According to LAK, InAu2Lu2 (P4/mbm, no. 127) (r2SCAN-relaxed structure) has a ρλ along the a axis at constant λ of 27.7 ×10⁻¹⁶ Ω m², a (ρ₀λ)_c, constant mean free path of 8.89 ×10⁻¹⁶ Ω m² and a ρλ product (constant mean free path, from the direction-averaged conductivity) of 16.2 ×10⁻¹⁶ Ω m².
At the RPBE level, RuHfP (P-62m, no. 189) (remark: not checked against measurements; the phonons aren't converged; the lattice has imaginary phonons at 295 K in one or more functionals) shows a ρλ along the a axis at constant λ of 35.3 ×10⁻¹⁶ Ω m², a (ρ₀λ)_c, constant mean free path of 7.76 ×10⁻¹⁶ Ω m² and a ρλ averaged over directions at constant λ of 16.2 ×10⁻¹⁶ Ω m².